formula; space group; case; method; remark; result
niobium vanadium sulfide (NbVS5); P21/m, #11; sheet, 2 ML; LDA; -; N(E) within ~0.2 eV of EF 0.377 states/eV per atom
La4PtSeS2; P2/m, #10; neutral La vacancy (next to 1 Pt, 3 S and 2 Se), periodic cell with 32 atoms; r2SCAN; -; "average outward displacement of the defect's nearest neighbors 0.066 Å; largest host-atom relaxation distance 0.170 Å"
barium tin sulfide (Ba5SnS6); C2/m, #12; -; PET-OMat-S (machine-learned potential); -; lowest ω_opt(Γ) (< 0 if imaginary) -46.31 cm^-1
(100)-oriented intermetallic Ta4In surface; C2/m, #12; slab thickness = 6.8 Å; r2SCAN+SOC; doubtful: the cells may differ in a second way, such as a distortion that only some of them made, so their differences needn't come from the stated change; N(E) within ~0.2 eV of EF 1.374 states/eV per atom